First-principles data

3R-molybdenum diselenide was studied in HSE06+SOC, where its undoped Seebeck coefficient with scattering by density of states (900 K) equals 493 μV/K.

Within HSE06+SOC, silver orthophosphate [#218] is found to have a undoped Seebeck coefficient with scattering by density of states (900 K) of -978 μV/K.

Within r²SCAN+SOC, W3MoTe2Se6 [P-6m2] (remark: The undoped crystal's own electrons and holes change the coefficient by 10 μV/K or more up to 10¹⁸ per cm³ at 600 K and up to 10¹⁹ at 900 K, and the second set's often at heavier doping and lower temperature too. Those values, of which some even have their sign reversed, hang on the gap, and on giving electrons and holes the same relaxation time. r2SCAN usually makes a gap too narrow. HSE06 gives these bands a gap of 1.08 eV) is found to have a undoped Seebeck coefficient with scattering by density of states (600 K) of -306 μV/K and a undoped Seebeck coefficient with scattering by density of states (900 K) of -214 μV/K.

Bi3O2S3 [I4/mmm] was studied in r²SCAN+SOC (remark: The undoped crystal's own electrons and holes change the coefficient by 10 μV/K or more up to 10¹⁹ per cm³ at 300 K, up to 10²⁰ at 600 K and up to 10²¹ at 900 K, and the second set's often at heavier doping and lower temperature too. Those values, of which some even have their sign reversed, hang on the gap, and on giving electrons and holes the same relaxation time. r2SCAN usually makes a gap too narrow. HSE06 gives these bands a gap of 0.36 eV), where its undoped Seebeck coefficient with scattering by density of states (300 K) equals -259 μV/K, its undoped Seebeck coefficient with scattering by density of states (600 K) equals -168 μV/K and its undoped Seebeck coefficient with scattering by density of states (900 K) equals -126 μV/K.

Within HSE06+SOC, SbAsTeSe2 [#160] is found to have a undoped Seebeck coefficient with scattering by density of states (300 K) of -406 μV/K, a undoped Seebeck coefficient with scattering by density of states (600 K) of -248 μV/K and a undoped Seebeck coefficient with scattering by density of states (900 K) of -176 μV/K.

Within r²SCAN+SOC, AlTe [P63/mmc] (remark: The undoped crystal's own electrons and holes change the coefficient by 10 μV/K or more up to 10¹⁸ per cm³ at 900 K, and the second set's often at heavier doping and lower temperature too. Those values hang on the gap, and on giving electrons and holes the same relaxation time. r2SCAN usually makes a gap too narrow. HSE06 gives these bands a gap of 1.38 eV) is found to have a undoped Seebeck coefficient with scattering by density of states (600 K) of 542 μV/K and a undoped Seebeck coefficient with scattering by density of states (900 K) of 371 μV/K.

Within r²SCAN+SOC, Sr3In5 [#63] (remark: The undoped crystal's own electrons and holes change the coefficient by 10 μV/K or more up to 10²¹ per cm³ at 300 K, up to 10²¹ at 600 K and up to 10²¹ at 900 K, and the second set's often at heavier doping and lower temperature too. Those values hang on the overlap, and on giving electrons and holes the same relaxation time. r2SCAN can close a real gap. HSE06 gives these bands no gap) is found to have a undoped Seebeck coefficient with scattering by density of states (300 K) of 2 μV/K, a undoped Seebeck coefficient with scattering by density of states (600 K) of 5 μV/K and a undoped Seebeck coefficient with scattering by density of states (900 K) of 8 μV/K.

Within r²SCAN+SOC, ilmenite-type CuVO3 [R-3] (remark: The undoped crystal's own electrons and holes change the coefficient by 10 μV/K or more up to 10¹⁹ per cm³ at 600 K and up to 10²⁰ at 900 K, and the second set's often at heavier doping and lower temperature too. Those values, of which some even have their sign reversed, hang on the gap, and on giving electrons and holes the same relaxation time. r2SCAN usually makes a gap too narrow. HSE06 gives these bands a gap of 1.43 eV) is found to have a undoped Seebeck coefficient with scattering by density of states (600 K) of -348 μV/K and a undoped Seebeck coefficient with scattering by density of states (900 K) of -218 μV/K.

chalcopyrite-ordered Ga2SbAs was studied in HSE06+SOC, where its undoped Seebeck coefficient with scattering by density of states (600 K) equals -808 μV/K and its undoped Seebeck coefficient with scattering by density of states (900 K) equals -538 μV/K.

Within r²SCAN+SOC, CaPdTe [#194] (remark: The undoped crystal's own electrons and holes change the coefficient by 10 μV/K or more up to 10¹⁸ per cm³ at 300 K, up to 10¹⁹ at 600 K and up to 10²⁰ at 900 K, and the second set's often at heavier doping and lower temperature too. Those values hang on the gap, and on giving electrons and holes the same relaxation time. r2SCAN usually makes a gap too narrow. HSE06 gives these bands a gap of 0.14 eV) is found to have a undoped Seebeck coefficient with scattering by density of states (300 K) of -45 μV/K, a undoped Seebeck coefficient with scattering by density of states (600 K) of -3 μV/K and a undoped Seebeck coefficient with scattering by density of states (900 K) of 42 μV/K.

MgP2 [#64] was studied in HSE06+SOC, where its undoped Seebeck coefficient with scattering by density of states (900 K) equals -687 μV/K.

Y3GaC [#221] was studied in r²SCAN+SOC (remark: The undoped crystal's own electrons and holes change the coefficient by 10 μV/K or more up to 10²⁰ per cm³ at 300 K, up to 10²⁰ at 600 K and up to 10²¹ at 900 K, and the second set's often at heavier doping and lower temperature too. Those values, of which some even have their sign reversed, hang on the overlap, and on giving electrons and holes the same relaxation time. r2SCAN can close a real gap. HSE06 gives these bands no gap), where its undoped Seebeck coefficient with scattering by density of states (300 K) equals 11 μV/K, its undoped Seebeck coefficient with scattering by density of states (600 K) equals -4 μV/K and its undoped Seebeck coefficient with scattering by density of states (900 K) equals -23 μV/K.

Within r²SCAN+SOC, Ce(AsO4)F [#62] is found to have a undoped Seebeck coefficient with scattering by density of states (900 K) of 959 μV/K.

Within HSE06+SOC, cubic antiperovskite Ca3GeO [#221] is found to have a undoped Seebeck coefficient with scattering by density of states (300 K) of 160 μV/K, a undoped Seebeck coefficient with scattering by density of states (600 K) of 81 μV/K and a undoped Seebeck coefficient with scattering by density of states (900 K) of 53 μV/K.

Within r²SCAN+SOC, NdIrSi3 [I4mm] (remark: The undoped crystal's own electrons and holes change the coefficient by 10 μV/K or more up to 10²¹ per cm³ at 300 K, up to 10²¹ at 600 K and up to 10²¹ at 900 K, and the second set's often at heavier doping and lower temperature too. Those values hang on the overlap, and on giving electrons and holes the same relaxation time. In the DFT code and without spin-orbit coupling, HSE06 gives these bands no gap) is found to have a undoped Seebeck coefficient with scattering by density of states (300 K) of 5 μV/K, a undoped Seebeck coefficient with scattering by density of states (600 K) of 11 μV/K and a undoped Seebeck coefficient with scattering by density of states (900 K) of 15 μV/K.

Within r²SCAN+SOC, lautite (CuAsS) [#62] (remark: The undoped crystal's own electrons and holes change the coefficient by 10 μV/K or more up to 10¹⁹ per cm³ at 300 K, up to 10²⁰ at 600 K and up to 10²⁰ at 900 K, and the second set's often at heavier doping and lower temperature too. Those values, of which some even have their sign reversed, hang on the overlap, and on giving electrons and holes the same relaxation time. r2SCAN can close a real gap. HSE06 gives these bands a gap of 0.57 eV) is found to have a undoped Seebeck coefficient with scattering by density of states (300 K) of 4 μV/K, a undoped Seebeck coefficient with scattering by density of states (600 K) of 2 μV/K and a undoped Seebeck coefficient with scattering by density of states (900 K) of -14 μV/K.

WMoTe4 [Cmm2] was studied in r²SCAN+SOC (remark: The undoped crystal's own electrons and holes change the coefficient by 10 μV/K or more up to 10¹⁹ per cm³ at 900 K, and the second set's often at heavier doping and lower temperature too. Those values hang on the gap, and on giving electrons and holes the same relaxation time. r2SCAN usually makes a gap too narrow. HSE06 gives these bands a gap of 1.07 eV), where its undoped Seebeck coefficient with scattering by density of states (600 K) equals 190 μV/K and its undoped Seebeck coefficient with scattering by density of states (900 K) equals 131 μV/K.

Ba2Ag2ZnO2Se2 [Cmce] was studied in r²SCAN+SOC, where its undoped Seebeck coefficient with scattering by density of states (900 K) equals -805 μV/K.

SnNS [#14] was studied in HSE06+SOC, where its undoped Seebeck coefficient with scattering by density of states (900 K) equals -136 μV/K.

MgTiN2 [#62] was studied in HSE06+SOC, where its undoped Seebeck coefficient with scattering by density of states (900 K) equals 716 μV/K.

Within r²SCAN+SOC, palladium(II) selenide [#84] (remark: The undoped crystal's own electrons and holes change the coefficient by 10 μV/K or more up to 10²⁰ per cm³ at 300 K, up to 10²¹ at 600 K and up to 10²¹ at 900 K, and the second set's often at heavier doping and lower temperature too. Those values, of which some even have their sign reversed, hang on the overlap, and on giving electrons and holes the same relaxation time. r2SCAN can close a real gap. HSE06 gives these bands a gap of 0.29 eV) is found to have a undoped Seebeck coefficient with scattering by density of states (300 K) of -92 μV/K, a undoped Seebeck coefficient with scattering by density of states (600 K) of -71 μV/K and a undoped Seebeck coefficient with scattering by density of states (900 K) of -57 μV/K.

Cu3AsSeS3 [#8] was studied in HSE06+SOC, where its undoped Seebeck coefficient with scattering by density of states (300 K) equals -284 μV/K, its undoped Seebeck coefficient with scattering by density of states (600 K) equals -244 μV/K and its undoped Seebeck coefficient with scattering by density of states (900 K) equals -167 μV/K.

Within HSE06+SOC, Sr2SnBiP [#11] is found to have a undoped Seebeck coefficient with scattering by density of states (300 K) of -640 μV/K, a undoped Seebeck coefficient with scattering by density of states (600 K) of -375 μV/K and a undoped Seebeck coefficient with scattering by density of states (900 K) of -269 μV/K.

Within HSE06+SOC, AgInHfS4 [#74] is found to have a undoped Seebeck coefficient with scattering by density of states (900 K) of -836 μV/K.